DFT results

Task: estimate the transition-state theory on optB88-vdW//r2SCAN+rVV10 result for the reaction Hf(NMe2)4 → C8H23HfN4* + H* (by C-H scission; Hf(NMe2)4 = tetrakis(dimethylamido)hafnium) at a full inhibitor layer of phenol (bound by phenol → C6H5O* + ½ H2; 2.5 per nm²), less one molecule per cell, on bare Ru(0001) surface (lateral cell area 1.57 nm², under 10 Pa of gas) (remark: not checked against measurements; an unconfirmed saddle; with estimated vibrations).
Answer: Arrhenius activation energy referenced to the adsorbed state at 250 °C 0.52 eV, log10 k_fwd (k_fwd in s⁻¹, adsorbed reactant) at 250 °C 3.6, log k_b (base 10, backward reaction, s⁻¹) at 250 °C 7.3 and log10 of the reaction probability at 250 °C -5.0

Task: estimate the transition-state theory on ωB97M-V//r2SCAN+rVV10 result for the reaction [C2H6N]* + MoO2Cl2 → Cl* + [C2H6N]MoO2Cl at a full inhibitor layer of (dimethylamino)trimethylsilane (bound by SiMe3(NMe2) + F* → C2H6N* + SiC3H9F; 2.5 per nm²) on a-HfO2 with 6.7 F/nm² (lateral cell area 1.19 nm², under 10 Pa of gas) (remark: not checked against measurements; from a constrained structure, not a true saddle; one patch of a glass that a learned potential made; the slab has a lower form; with estimated vibrations).
Answer: log10 of the site-normalised net rate (s⁻¹) at 250 °C, parallel reactions not considered -0.5, log10 of the site-normalised net rate (s⁻¹) at 400 °C, parallel reactions not considered -0.6 and log10 of the site-normalised net rate (s⁻¹) at 550 °C, parallel reactions not considered -0.6

Q: What does r2SCAN+rVV10 give for tricarbonyl(1,3-cyclohexadiene)ruthenium adsorbed on a full inhibitor layer of 3-hexyne (bound by hexyne → C6H9* + ½ H2; 2.8 per nm²), less one molecule per cell, on clean TiN (100) facet (1.78 nm² periodic slab model)?
A: The shortest distance from the molecule's O to the surface's Ti is 2.27 Å, the vertical distance of the precursor's Ru above the undisturbed layer's highest heavy atom is 0.1 Å and the total Bader charge of the adsorbed molecule is -0.08 e.

Q: What does r2SCAN+rVV10 give for the reaction Mo(MeCp)(CO)2(NO) → Mo(MeCp)(CO)(NO)* + CO (Mo(MeCp)(CO)2(NO) = dicarbonyl(methylcyclopentadienyl)(nitrosyl)molybdenum) at a full inhibitor layer of acetic acid (bound by AcOH + OH* → C2H3O2* + H2O; 3.4 per nm²), less one molecule per cell, on a-SiO2 with an OH site density of 4.1 sites/nm² (1.45 nm² periodic slab model) (remark: an unconfirmed saddle; one patch of a glass that a learned potential made; the slab has a lower form)?
A: The net Bader charge of the reacting O atom at the TS is -1.68 e, the net Bader charge of the reacting Mo atom at the TS is 1.49 e and the net Bader charge of the reacting C atom at the TS is 1.06 e.

Q: What does optB88-vdW//r2SCAN+rVV10 give for the reaction Si(OH)(OtBu)3 → Si(OH)(OtBu)2* + OtBu* (Si(OH)(OtBu)3 = tris(tert-butoxy)(hydroxy)silane) at a full inhibitor layer of (dimethylamino)trimethylsilane (bound by SiMe3(NMe2) → SiC5H14N* + ½ H2; 2.0 per nm²), less one molecule per cell, on bare W(110) surface (1.48 nm² periodic slab model) (remark: not checked against measurements; an unconfirmed saddle)?
A: The transition-state level, with the zero of energy at the separated reactants is 0.83 eV, the E_TS − E_IS, with the adsorbed state as initial state (IS) is 2.50 eV and the ΔE_TS = E_TS(with inhibitor) − E_TS(without inhibitor), best site on each surface is 2.38 eV.

Q: What does transition-state theory on ωB97M-V//r2SCAN+rVV10 give for Mo(CO)6 adsorbed on a full inhibitor layer of octylphosphonic acid (bound by OctPO3H2 → OctPO3H2*; 4.5 per nm²) on amorphous Al2O3 with 7.2 OH per nm² (1.11 nm² cell, gas at 10 Pa) (remark: not checked against measurements; one patch of a glass that a learned potential made; the reference layer relaxed to a lower form; the slab has a lower form; with estimated vibrations)?
A: The log10 of the equilibrium fractional coverage by the intact molecule at 250 °C, ignoring reactions is -7.9.

Q: What does optB88-vdW//r2SCAN+rVV10 give for H2 adsorbed on hydroxylated monoclinic ZrO2(-111), with 4.5 bridging OH per nm², carrying the product of O-H* + Mo(NMe2)4 → O-Mo(NMe2)3* + HNMe2 (1.33 nm² periodic slab model) (remark: not checked against measurements; a bond of the adsorbed molecule is much longer than in the gas; includes a rearrangement of the surface; the precursor's own reaction is doubtful)?
A: The adsorption energy of the intact molecule, negative when bound is -0.14 eV.

Task: estimate the rev-vdW-DF2//r2SCAN+rVV10 result for the reaction C4H7O* + H2O → butanal + OH* at a full inhibitor layer of butanal (bound by butanal → C4H7O* + ½ H2; 6.1 per nm²) on bare Co(0001) surface (1.47 nm² periodic slab model) (remark: r2SCAN+rVV10 missed its lab check on layers' densities and losses; a higher saddle may lie on the way).
Answer: transition-state level, with the zero of energy at the separated reactants 1.33 eV and highest energy barrier from a minimum lying on the path itself 0.75 eV

Q: What does transition-state theory on rev-vdW-DF2//r2SCAN+rVV10 give for the reaction O-H* + MoCl5 → O-MoCl4* + HCl at a full inhibitor layer of ethanol (bound by EtOH + OH* → C2H5O* + H2O; 3.4 per nm²), less one molecule per cell, on native oxide of molybdenum, modeled as amorphous MoO3 with 4.1 OH per nm² (lateral cell area 1.46 nm², under 10 Pa of gas) (remark: not checked against measurements; a structure isn't fully relaxed; from a constrained structure, not a true saddle; its electronic state is in doubt; one patch of a glass that a learned potential made; the top may be a constrained point on the way into the layer; with estimated vibrations)?
A: The log10 k_fwd (k_fwd in s⁻¹, adsorbed reactant) at 400 °C is 9.1 and the log k_b (base 10, backward reaction, s⁻¹) at 400 °C is 12.9.

Task: estimate the transition-state theory on HSE06-D3(BJ)//r2SCAN+rVV10 result for the reaction C2H5O* → C2H4O + H* at a full inhibitor layer of ethanol (bound by EtOH + OH* → C2H5O* + H2O; 5.7 per nm²) on wurtzite CoO(0001) with 5.7 bridging OH per nm² (a model of cobalt's native oxide) (1.40 nm² cell) (remark: r2SCAN+rVV10 missed its lab check on layers' densities and losses; an unconfirmed saddle; the loss may only thin the layer; the saddle may be that of another motion; with estimated vibrations).
Answer: log10 of the site-normalised net rate (s⁻¹) at 150 °C, parallel reactions not considered -5.5, log10 of the site-normalised net rate (s⁻¹) at 250 °C, parallel reactions not considered -0.9, log10 of the site-normalised net rate (s⁻¹) at 350 °C, parallel reactions not considered 2.1 and log10 of the site-normalised net rate (s⁻¹) at 450 °C, parallel reactions not considered 4.1

Task: estimate the transition-state theory on rev-vdW-DF2//r2SCAN+rVV10 result for tricarbonyl(trimethylenemethane)ruthenium adsorbed on clean NiAl (110) facet (0.92 nm² periodic slab model) (remark: not checked against measurements; the adsorbed molecule has a nearly broken bond).
Answer: Arrhenius parameter E_a of molecular desorption at 250 °C 1.22 eV, log10 of the rate constant for non-dissociative desorption in s⁻¹ at 150 °C 4.9, log10 of the rate constant for non-dissociative desorption in s⁻¹ at 250 °C 7.7, log10 of the rate constant for non-dissociative desorption in s⁻¹ at 350 °C 9.6 and log10 of the rate constant for non-dissociative desorption in s⁻¹ at 450 °C 10.9

Q: What does optB88-vdW//r2SCAN+rVV10 give for MoCl5 adsorbed on a full inhibitor layer of (dimethylamino)trimethylsilane (bound by SiMe3(NMe2) → SiC5H14N* + ½ H2; 1.9 per nm²) on bare Ir(111) (1.59 nm² cell) (remark: not checked against measurements; it binds more strongly between the inhibitors; the adsorbed precursor is ionized, so this holds only at about one per cell)?
A: The adsorption energy of the intact molecule, negative when bound is -1.61 eV.